Computed values

η-Ti3N2(11-20) surface (space group No. 166), 4.5 Å film by DFT (LDA) => work function 3.22 eV